DFT results

crystal; space group; system; theory; result
BN; Fmm2; ultrathin sheet, N = 2 layers; LDA; VBM depth below vacuum 6.01 eV
Y3Au2; P4/mbm; (100) surface, 12.1 Å film; MACE-MPA-0 (machine-learned potential); specific surface energy 0.89 J m-2
ordered Hf₀.₅Ti₀.₅O₂; C2; -; HSE06; calculated minimum vertical band gap 4.449 eV
CrCuTe₂; P4̄m2; -; LDA; "mean density of states in a window of roughly ±0.2 eV centred on EF 0.587 states/eV per atom; avg. Fermi velocity vF 3.267 10⁵ m/s; spin polarization near the Fermi level 99.97 %; largest on-site spin moment 3.400 μ_B"
gamma-AlLiO₂; -; -; LDA; calculated bandgap 4.63 eV
Ga₃In₃Se₅Te; Cm; ultrathin sheet, 1-layer; PBE+D3(BJ); calculated bandgap 1.68 eV
AlAs; Cmc2₁; neutral As vacancy (V_As), -1% biaxial (101̄0) strain, 32-atom supercell, Al-rich conditions; PET-OMat-S (machine-learned potential); ΔEf 2.54 eV
cubic Laves phase Ir₂Th; -; Lu at the Th position (Lu_Th), 1-in-8 replacement; r2SCAN; mean density of states in a window of roughly ±0.4 eV centred on EF 0.787 states/eV per atom
PdRuSi₄; R3̄m; -; PBE; mean density of states in a window of roughly ±0.4 eV centred on EF 0.351 states/eV per atom
Sc4InN5; C2/m; -; PET-MAD-S 1.6 (machine-learned potential); "isotropic shear modulus μ (Hill approximation) 140.0 GPa; modulus of elasticity (Hill average) 336.9 GPa"
ordered BiSbSe₀.₅Te₂.₅; C2/m; ultrathin sheet, 1-layer; PBE+D3(BJ); "average distance from each atom to its closest neighbor 3.020 Å; separation of the outermost nuclei along the surface normal 7.534 Å; a 4.254 Å; length of lattice vector b 7.377 Å"
ordered W₀.₅Mo₀.₅Ru₃; P6̄m2; neutral Ru vacancy (V_Ru) (site 2 of 2), 24-atom host supercell; RPBE; mean density of states in a window of roughly ±0.4 eV centred on EF 1.011 states/eV per atom